DFT results

AM05 run on B1 chromium mononitride finished: net spin moment = 1.20 μ_B/atom
PBEsol+DMFT run on WFe4 (I4/mmm, #139) finished: long-time d-shell moment in the paramagnet (maximum over sites) = 2.003 μ_B, largest equal-time local magnetic moment of any d shell = 2.470 μ_B